Task: estimate the DFT (PBEsol) result for Al2 Ti1 (P6₂22) (lattice parameters set to TiSi₂ values).
Answer: electronic DOS in a window of about ±0.2 eV centered on the Fermi energy 1.258 states/eV per atom

Q: What does DFT-LDA give for ordered Sn₀.₅Ge₀.₂Si₀.₃ (Imm2) (under biaxial strain of -2.4% in the (100) plane)?
A: The electronic DOS in a window of about ±0.2 eV centered on the Fermi energy is 0.135 states/eV per atom, the strain energy per atom is 8.660 meV per atom and the average in-plane stress (σ_xx + σ_yy)/2 (tensile > 0) is -2.114 GPa.

Q: What does DFT-LDA give for Al2 Ga1 P3 (Immm)?
A: The electronic DOS in a window of about ±0.2 eV centered on the Fermi energy is 0.430 states/eV per atom.

Q: What does r2SCAN meta-GGA give for SrLaAg2Ga2 (P-3m1) (+2.4% uniaxial strain along [11-20])?
A: The electronic DOS in a window of about ±0.2 eV centered on the Fermi energy is 0.838 states/eV per atom.

Q: What does LAK give for ordered Ti₀.₅Hf₀.₅C (R3̄m)?
A: The electronic DOS in a window of about ±0.2 eV centered on the Fermi energy is 0.118 states/eV per atom.

Task: estimate the r2SCAN meta-GGA result for Ta3Ru4Cu (Pmmm) (+4.5% uniaxial strain along [001], other dimensions held).
Answer: electronic DOS in a window of about ±0.2 eV centered on the Fermi energy 0.290 states/eV per atom, strain energy per atom 33.08 meV per atom and applied uniaxial stress (σ > 0 for tension) 14.97 GPa

Task: estimate the PBEsol+SOC result for C1 Hf3 N3 Ti1 (Pmmm).
Answer: electronic DOS in a window of about ±0.2 eV centered on the Fermi energy 0.353 states/eV per atom

Q: What does HSE06 hybrid DFT give for Cu1 La2 Ni1 (Amm2)?
A: The electronic DOS in a window of about ±0.2 eV centered on the Fermi energy is 0.765 states/eV per atom, the ⟨v_F⟩ is 3.496 10⁵ m/s, the G_VRH is 9.81 GPa, the Young's modulus E in the Hill approximation is 27.49 GPa, the VRH Poisson's ratio is 0.401 and the polycrystalline P-wave velocity is 2.963 km/s.

Task: estimate the DFT (PBEsol) result for antiperovskite Co₃AlC.
Answer: electronic DOS in a window of about ±0.2 eV centered on the Fermi energy 0.520 states/eV per atom

Q: What does HSE06 hybrid DFT give for β-WB (Cmcm)?
A: The electronic DOS in a window of about ±0.2 eV centered on the Fermi energy is 0.300 states/eV per atom and the ⟨v_F⟩ is 8.548 10⁵ m/s.

Task: estimate the r2SCAN+SOC result for Al5 Cu3 (Amm2).
Answer: electronic DOS in a window of about ±0.2 eV centered on the Fermi energy 0.306 states/eV per atom

Task: estimate the DFT (PBEsol) result for AuSnIn2 (Pm).
Answer: electronic DOS in a window of about ±0.2 eV centered on the Fermi energy 0.376 states/eV per atom, ⟨v_F⟩ 9.009 10⁵ m/s, G_VRH 12.86 GPa, Young's modulus E in the Hill approximation 36.01 GPa, direction-averaged Drude plasma frequency 6.706 eV and (ρλ)_avg over directions 12.17 10⁻¹⁶ Ω m²